Task: estimate the hybrid DFT (HSE06) result for Pb$_{4}$Hg$_{3}$S$_{6}$Se in R3m.
Answer: computed bandgap 1.1 eV

Task: estimate the MACE-MPA-0 (machine-learned potential) result for wurtzite indium arsenide (+0.8% (10$\bar{1}$0) biaxial strain).
Answer: E$_{strained}$ − E$_{unstrained}$ 1.069 meV per atom and mean in-plane stress σ$_{∥}$ (positive = tensile) 0.716 GPa

Experiment gives NaMnAs (PbFCl type, P4/nmm) at ambient pressure an ordered moment of 4.01 μB (for Mn, extrapolated to 0 K).
Q: What does BLYP give for NaMnAs in P4/nmm (4.5 GPa)?
A: The density of states N(E) averaged over approximately E$_{F}$ ± 0.2 eV is 0.759 states/eV per atom, the degree of spin polarisation around E$_{F}$ is -20.97 % and the maximum site-projected spin moment is 2.150 μ_B.

Task: estimate the DFT (PBEsol) result for Ag$_{2}$SnS$_{2}$Te in Cmc2$_{1}$ (+1.5% uniaxial deformation along [100], cell otherwise fixed).
Answer: computed bandgap 0.0 eV